Simulation summary

Calculations on the (311) surface of CaLaNi4 (F-43m) (no spin) with r2SCAN yield a surface energy of 1.22 J/m². With r²SCAN+rVV10, we obtain for the (001) surface of PbTe₃ (I4/mcm, no. 140) a surface energy of 0.17 J/m². With r2SCAN, we obtain for the (0001) surface of RbCu₆Sb₂ (R-3m, no. 166) (different surface termination) (remark: perhaps lowered by a distortion) a surface energy of 0.45 J/m². With PBE, we obtain for the (111) surface of LiPtGa2 (Fm-3m) (another cut) a surface energy of 0.80 J/m². With r2SCAN, we obtain for the (112) surface of HfV₂Ga₄ (I4/mmm, no. 139) a surface energy of 1.82 J/m². With r2SCAN, we obtain for the (21-31) surface of ScMo₆S₈ (R-3, no. 148) (remark: perhaps lowered by a distortion) a surface energy of 0.51 J/m². Calculations on the (001) surface of CrB-type TaB with PBE yield a surface energy of 3.45 J/m². Calculations on the (100) surface of KLaPt₄ (F-43m, no. 216) with r²SCAN+rVV10 yield a surface energy of 1.27 J/m². With PBE, we obtain for the (001) surface of BaLu₄In₅ (P4/mmm, no. 123) a surface energy of 0.56 J/m². Calculations on the (001) surface of KBeAs (P4/nmm, no. 129) with r²SCAN+rVV10 yield a surface energy of 0.17 J/m². Calculations on the (110) surface of PdBi2 (Fm-3m) with r²SCAN+rVV10 yield a surface energy of 0.74 J/m². With r²SCAN+rVV10, we obtain for the (01-15) surface of LiMoN₂ (R3m, no. 160) a surface energy of 1.37 J/m². With PBE, we obtain for the (0001) surface of BaLa2Au3Ge3 (P3m1) (another cut) a surface energy of 0.84 J/m². Calculations on the (110) surface of zinc-blende BeS (F-43m, no. 216) with r²SCAN+rVV10 yield a surface energy of 0.87 J/m². Calculations on the (010) surface of PtGeP (Pbca, no. 61) with r²SCAN+rVV10 yield a surface energy of 1.57 J/m². With r²SCAN+rVV10, we obtain for the (11-20) surface of BaAlSnH (P3m1, no. 156) a surface energy of 0.91 J/m².